DFT results

PBEsol gives the (010) surface of CdZn3S4 (Amm2) (9.3 Å film) a mean distance to the nearest neighbour of 2.244 Å, a distance between the film's outermost nuclei of 8.666 Å and a shortest distance between two atoms of 2.192 Å.
PBEsol gives the (100) surface of ordered Zr0.2Ti0.8N (No. 12) (17.5 Å film) a mean distance to the nearest neighbour of 2.039 Å, a distance between the film's outermost nuclei of 16.31 Å and a shortest distance between two atoms of 1.887 Å.
PBEsol predicts that the (100) surface of bronze-phase titania (11.7 Å film) has a mean distance to the nearest neighbour of 1.838 Å, a distance between the film's outermost nuclei of 10.10 Å and a shortest distance between two atoms of 1.727 Å.
PBE gives a (11-20) film of CMgSnTe (about 8 Å thick (on the ordered crystal's own axes), with Se for the outermost Te) a mean distance to the nearest neighbour of 2.278 Å, a height between the outermost atoms of 6.694 Å and a distance from a replaced site to the nearest atom of the rest of the film of 2.589 Å.
PBEsol predicts that the (010) surface of F4FeMg (No. 65) (6.8 Å film) has a mean distance to the nearest neighbour of 1.959 Å, a distance between the film's outermost nuclei of 6.565 Å and a shortest distance between two atoms of 1.917 Å.
PBEsol gives the (110) surface of VNiSi (F-43m) (7.7 Å film) a mean distance to the nearest neighbour of 2.294 Å, a distance between the film's outermost nuclei of 5.900 Å and a shortest distance between two atoms of 2.249 Å.
PBEsol gives the (11-20) surface of AsBGaSb (No. 160) (5.8 Å film) a mean distance to the nearest neighbour of 2.197 Å, a distance between the film's outermost nuclei of 4.486 Å and a shortest distance between two atoms of 2.015 Å.
PBEsol gives the (100) surface of FeSTe (No. 31) (9.0 Å film) (remark: doubtful) a mean distance to the nearest neighbour of 2.236 Å, a distance between the film's outermost nuclei of 7.594 Å and a shortest distance between two atoms of 2.072 Å.
rev-vdW-DF2 gives a sheet of HfTaTe4 (No. 10) (1 layer) a mean distance to the nearest neighbour of 2.826 Å, a height between the outermost atoms of 3.639 Å, a lattice constant a of 3.792 Å and a lattice constant b of 6.581 Å.
LDA gives the (11-20) surface of AsGaInSb (No. 160) (4.3 Å film) a mean distance to the nearest neighbour of 2.500 Å, a distance between the film's outermost nuclei of 3.123 Å and a shortest distance between two atoms of 2.382 Å.
PBE gives the (11-20) surface of C2GePb3 (No. 156) (4.0 Å film) a mean distance to the nearest neighbour of 2.321 Å, a distance between the film's outermost nuclei of 3.350 Å and a shortest distance between two atoms of 2.211 Å.
PBE+D3(BJ) predicts that a sheet of NbSSe (P3m1) (3 layers) has a mean distance to the nearest neighbour of 2.512 Å, a height between the outermost atoms of 15.10 Å and a mean spacing of the layers of 5.924 Å.
PBEsol gives the (0001) surface of Ta2MoCo9 (R-3m) (6.1 Å film) a mean distance to the nearest neighbour of 2.461 Å, a distance between the film's outermost nuclei of 4.075 Å and a shortest distance between two atoms of 2.449 Å.
PBE predicts that the (0001) surface of D019 Mg0.75Cd0.25 (5.1 Å film) has a mean distance to the nearest neighbour of 3.141 Å, a distance between the film's outermost nuclei of 2.706 Å and a shortest distance between two atoms of 3.138 Å.
PBEsol gives the (11-20) surface of wurtzite zinc telluride (No. 186) (10.7 Å film) a mean distance to the nearest neighbour of 2.591 Å, a distance between the film's outermost nuclei of 8.923 Å and a shortest distance between two atoms of 2.558 Å.
LDA gives the (100) surface of bismuth triselenide (No. 62) (11.6 Å film) a mean distance to the nearest neighbour of 2.754 Å, a distance between the film's outermost nuclei of 11.05 Å and a shortest distance between two atoms of 2.662 Å.